solid Fe(C5H4Me)2, molecular solid, P21/c, 4 f.u. per primitive cell
functional: r2SCAN-D4//rev-vdW-DF2
remark: the same calculation in rev-vdW-DF2 missed its lab check on differences between like compounds
static sublimation energy (no vibrations): 83.8 kJ/mol
sublimation enthalpy at 298 K (estimated as the static energy minus 2RT): 78.8 kJ/mol
D4 dispersion part of the static sublimation energy: 52.8 kJ/mol

gaseous SiCp(OMe)3
functional: PBE0-D3(BJ)
shortest Si-C distance (centre to ligand): 1.884 Å
longest Si-C distance (centre to ligand): 3.571 Å
Si-O distance (centre to ligand): 1.628 Å
intrinsic atomic orbital charge on the central Si: 1.71 e
Bader charge on the central Si: 3.17 e